| Crystal | System | Functional | Remark | Result |
|---|---|---|---|---|
| amorphous oxide of In and Zn in the atomic ratio 1:2 | In atom (neighbours O at 2.07, 2.07, 2.09 and 2.14 Å; nearest metal Zn at 3.12 Å; 2.29 Å from the defect) at an O vacancy (charge +1; the missing O was bonded to 2 In and 1 Zn; nearest metals Zn at 1.7 Å, In at 1.8 Å, In at 2.3 Å, In at 3.3 Å and Zn at 3.6 Å) | HSE06 on r2SCAN geometries | a learned potential made the glass; this form is never the stable one in HSE06 | net s spin on the atom (in its PAW sphere) 0.002 electrons; net p spin on the atom (in its PAW sphere) 0.001 electrons; net d spin on the atom (in its PAW sphere) 0.002 electrons |
| amorphous oxide of In and Zn in the atomic ratio 2:1 | O atom (bonded to 3 In and 1 Zn; 3.49 Å from the defect) at interstitial H (charge +1; as a hydroxyl; nearest metals Zn at 2.3 Å, In at 2.6 Å, In at 2.7 Å, In at 2.8 Å and In at 2.8 Å) | r2SCAN | such values missed their lab check; a learned potential made the glass | quadrupole coupling C_Q of ¹⁷O -2.75 MHz; field-gradient asymmetry η 0.70 |
| gas-phase ligand exchange Cu(iPr-amd) + AlH3 → CuH + AlH2(iPr-amd) | iPr-amd: N,N'-diisopropylacetamidinate | ωB97X-D3(BJ) | - | Cu-N distance (reacting bond in the first reactant) 2.02 Å; Cu-N Mayer bond order (reacting bond in the first reactant) 0.97; Hirshfeld charge on the Cu in the first reactant 0.36 e; Al-H distance (reacting bond in the second reactant) 1.59 Å; Al-H Mayer bond order (reacting bond in the second reactant) 0.95; Hirshfeld charge on the Al in the second reactant 0.49 e |
| AlN(0001), with NH2 on three in four of the top Al atoms and NH3 on the rest, carrying the product of N-H* + Ru(EtCp)2 → N-Ru(EtCp)* + EtCpH | H2 adsorbed, slab cell with a surface area of 1.00 nm² | r2SCAN+rVV10 | not checked against measurements; the polar slab has an unscreened field; the precursor's own reaction is doubtful; the reference surface relaxed to a lower form | molecular adsorption energy (negative if bound) -0.07 eV |
| Sc-doped rocksalt GaN with 37.5% of the cation sites substituted | fully relaxed, single Ga30Sc18N48 SQS | LDA | the same calculation in r2SCAN+rVV10 missed its lab check | energy relative to the wurtzite phase 263.0 meV per formula unit |
| HCO* dissociation to CO* and H* on C54-phase TiSi2(131) with mixed Si/Ti termination (indexed with a < b < c) | - | r2SCAN+rVV10//rev-vdW-DF2 | not checked against measurements | reaction energy (each species adsorbed separately) 0.34 eV |
| isolated neutral Mn–Pb atom pair | lowest electronic state found, unrestricted calculation | scalar-relativistic r2SCAN | - | net number of unpaired spins (0.8 Å apart) 1; net number of unpaired spins (0.9 Å apart) 1; net number of unpaired spins (1 Å apart) 3; net number of unpaired spins (1.1 Å apart) 5 |
| the reaction MoCp2Cl2* + BH2* → MoCp2Cl* + BH2Cl* on Mo(110) | - | harmonic transition-state theory on optB88-vdW//rev-vdW-DF2 | the same calculation in rev-vdW-DF2 missed its lab check on barriers; the barrier may be far too high, as the path may not begin at the reactant's lowest pose | log10 of the forward rate constant in s⁻¹ (200 °C, per site at unit coverages) -5.8; log10 of the forward rate constant in s⁻¹ (300 °C, per site at unit coverages) -2.5; log10 of the forward rate constant in s⁻¹ (400 °C, per site at unit coverages) -0.3; log10 of the backward rate constant in s⁻¹ (300 °C, per site at unit coverages) -20.5 |
| Hf0.5Zr0.5O2 in the polar orthorhombic Pca2_1 structure with Al replacing 3.12% and Sc replacing 3.12% of the cations, charge-balanced by vacancies on 1.56% of the O sites | fully relaxed (zero stress), one Hf15Zr15AlScO63 SQS realization, single ferroelectric domain, Voigt axes 1 ∥ long lattice vector and 3 ∥ P counted from fluorite | r2SCAN+rVV10 | not checked against measurements | piezoelectric constant d33 -2.1 pm/V; piezoelectric constant d31 -3.3 pm/V; piezoelectric constant d32 -2.3 pm/V; piezoelectric constant d15 -2.7 pm/V; piezoelectric constant d24 8.5 pm/V; piezoelectric constant d33,f of a clamped film (along c) -3.74 pm/V |
| initially bare Cu(111), after adsorbing 1.5 I per nm² | 0.66 nm² cell | r2SCAN+rVV10 | from a provisional projection | mean I-Cu ICOHP (added I bonded to 3 Cu, in an hcp hollow) -1.15 eV; mean I-Cu bond order ICOBI (added I bonded to 3 Cu, in an hcp hollow) 0.19 |
| a shorted capacitor of tetragonal (P4mm) PbTiO3 (001) between VN(001) electrodes | 17 cation planes thick, ending in PbO, rock-salt VN strained to fit the film, abrupt single-domain model | r2SCAN+rVV10 | not checked against measurements | mean out-of-plane polar cation-anion offset in the bulk 0.41 Å |
| isolated neutral Ne–Hf atom pair | lowest-energy electronic solution found, interaction potential in units of the bare nucleus–nucleus Coulomb energy | scalar-relativistic r2SCAN | not checked against measurements; lacks spin-orbit coupling, which matters here | screening function (2.4 Å apart) 8.75e-05; screening function (2.6 Å apart) 5.8e-05; screening function (2.8 Å apart) 4.08e-05; screening function (3 Å apart) 2.86e-05; screening function (3.25 Å apart) 1.59e-05 |